DFT results

Compound, Space group, Method, Formation energy [eV per atom]
Cu6 Pd1 Pt2, No. 166, DFT-r2SCAN, -0.1
Ba1 Ca4 Sr9, No. 194, DFT-r2SCAN, 0.1
Ca1 K3 O9 Pu2, No. 164, DFT-r2SCAN, -2.5
C13H10INO4, P-1, r²SCAN+rVV10, -0.2
Al4 Ca2 Ir3 Zn1, No. 115, DFT-r2SCAN, -0.7
O6 Pt1 Sr1 U1, No. 163, DFT-r2SCAN, -2.4
B1 F3 Gd2 O3, No. 14, DFT-r2SCAN, -3.8
Ag2 Sc1 Zn9, No. 166, DFT-r2SCAN, -0.1
Bi1 Cs2 In7, No. 115, DFT-r2SCAN, -0.2
Cu1 Lu2 Rb1 S3 Se1, No. 63, DFT-r2SCAN, -1.8
Ga2 In1 Zn1, No. 123, DFT-r2SCAN, 0.1
Ac1 Bi1 O6 Sn1, No. 163, DFT-r2SCAN, -2.1
C3 O2 Y8, No. 12, DFT-r2SCAN, -1.3
Hf3 Ir2 Sc1, No. 26, DFT-r2SCAN, -0.8
C1 N4 Ti8, No. 115, DFT-r2SCAN, -1.4
Br6 Ho1 K3, No. 14, r²SCAN+rVV10, -2.1
CePt2Sn, P63/mmc, DFT-r2SCAN, -1.0
Ir1 Ti1 V2, No. 131, DFT-r2SCAN, -0.6
Ga2 Ge1 La1 Ni1, No. 44, DFT-r2SCAN, -0.6
TiCoIr2, P4/mmm, DFT-r2SCAN, -0.6
Mo1 V4 W4, No. 139, DFT-r2SCAN, -0.1
Al1 Ir2 Sr1 Zr1, No. 119, DFT-r2SCAN, -0.8
Zr4Ge3Si, Pm, DFT-r2SCAN, -0.9
Co1 Pt8, No. 139, DFT-r2SCAN, -0.1
Co1 Cu1 Fe1 Ge2, No. 51, DFT-r2SCAN, 0.0
Ca1 Ga2 Ni5, No. 71, DFT-r2SCAN, -0.2
Ba3 I8 Li2, No. 12, r²SCAN+rVV10, -1.8
Sr2CaPd2, P4/mbm, DFT-r2SCAN, -0.5
CsMnTiBr6, C2, r²SCAN+U+rVV10, -1.5
Ba2GaBi3, Pmm2, r²SCAN+rVV10, -0.7
Cu2 F8 Tl1 Y1, No. 97, r²SCAN+U, -2.7
Ga1 N2 P1 V4, No. 187, DFT-r2SCAN, -0.9